DFT results

Task: estimate the LDA result for SrIn$_3$ (space group I4/mcm) (compare: mixture).
Answer: volume in the local-density approximation 25.94 Å3/atom and E$_f$ (LDA) -0.380 eV/atom

Q: What does PBE against the same mixture give for MgGa$_3$Ge (space group P4/nmm) (compare: mixture)?
A: The ΔE$_{PBE}$ vs. competing-phase mixture is 68 meV atom⁻¹.